Formula	Space group	Case	Method	Remark	Result	observed
scandium antimonide (ScSb)	P6₃/mmc	neutral Sbᵢ, 32-atom cell, Sb-rich	PBEsol	-	defect formation energy 2.09 eV	-
Mo₂ReS₈Sn	Cm	Sb_Mo, 1 in 4	r²SCAN+rVV10	-	density of states within about 0.4 eV of the Fermi level 0.213 states/eV per atom	-
Zr4MnRh3	P4/mmm	(110) surface, 11.4 Å film	r2SCAN	-	work function 3.83 eV	-
K₂Mg₂O₇Si₂	P3̄1m	neutral V_Si, 39-atom cell	DD-r²SCANH	-	computed gap between filled and empty levels 0.000 eV; net spin moment of the cell 4 μB; largest spin moment on one atom 0.802 μB	-
ErFS	P4/nmm	(100) slab, 3.7 Å film	PBEsol	not the ground state	surface energy 0.40 J/m²	-
AlGeTe₃	P3̄1m	sheet, 2 layers	HSE06+D3	-	mean distance to the nearest neighbour 2.586 Å; height between the outermost atoms 10.85 Å; mean spacing of the layers 7.326 Å	-
CuIr₄Ni₅Pt₄	P1̄	-	PET-OMat-S (machine-learned potential)	-	volume 13.4 Å³ per atom	-
Ca₃Pd	Pnma	(100) slab, 7.7 Å film	HSE06	doubtful: it includes the strain energy of another functional's geometry	surface energy 0.60 J/m²	-
Co₃Cu₅Pt	Fmm2	-	r2SCAN	-	net moment 0.66 μB per atom	-
NbPd₂Pt₅	I4/mmm	Ta_Nb, 1 in 5	optB86b-vdW	-	density of states within about 0.4 eV of the Fermi level 0.870 states/eV per atom	-
La₄LuO₉Sc	Cm	Cl_O (site 1 of 9), 1 in 18	HSE12s	doubtful: the result may have an error that comes from the set-up or the analysis	largest spin moment on one atom 0.090 μB	-
CrHfN	P4/nmm	Ni_Cr, 1 in 8	LDA	doubtful: it includes the strain energy of another functional's geometry	substitution energy 1.45 eV	-
Ag₂AlInPd₂Zr₂	P4̄m2	neutral V_Ag, 32-atom cell, from the pure elements	HSE06	doubtful: it includes the strain energy of another functional's geometry	defect formation energy 0.26 eV	-
Au₂CuSn₃	Cmcm	-	r2SCAN	-	density of states within about 0.4 eV of the Fermi level 0.354 states/eV per atom	-
S₂TeZn₃	Cc	As_S (site 1 of 2), 1 in 12	HSE06	-	computed widest gap near the Fermi level 1.845 eV; net spin moment of the cell 1 μB; largest spin moment on one atom 0.248 μB	-
LaTi₂Zn₉	R3̄m	-	PBEsol	-	energy of formation -0.24 eV per atom	-
Cd3AsI3	Pm	Sn substituting for As, 1 in 4	PBEsol	doubtful	net spin moment of the cell 0.332 μB; largest spin moment on one atom 0.055 μB	-
gallium fluoride (GaF₃)	Cmcm	neutral V_F (site 2 of 4), 24-atom cell	HSE06	-	computed widest gap near the Fermi level 4.950 eV; computed gap between filled and empty levels 0.963 eV; net spin moment of the cell 1 μB; largest spin moment on one atom 0.078 μB	undoped GaF3 (rhombohedral, R-3c): band gap = 9.6 eV
Ti2W2Co2NiPt	Cmmm	-	optPBE-vdW	-	density of states within about 0.4 eV of the Fermi level 1.006 states/eV per atom; energy of mixing from TiWCoPt and TiWCoNi in the Pmmm structure -0.634 meV/atom	-
MoO₇SeZn₂	P2₁	N_O (site 6 of 7), 1 in 28	PBEsol	-	net spin moment of the cell 1 μB; largest spin moment on one atom 0.482 μB	-
Al₃CoCu₂Hf₂Zr	Amm2	(010) slab, 11.1 Å film	r2SCAN	-	density of states within about 0.2 eV of the Fermi level 0.613 states/eV per atom	-
Ti₃W	Cmcm	(001) slab, 6.6 Å film	WC	-	work function 3.93 eV	-
CrPt6In	P4/mmm	Nb substituting for Cr, 1 in 4	r²SCAN+rVV10	doubtful: it includes the strain energy of another functional's geometry	substitution energy -2.28 eV	-
Ga6N5As	Cm	neutral Ga vacancy (site 5 of 6), 24-atom cell	r2SCAN	-	largest shift of a host atom 1.855 Å	-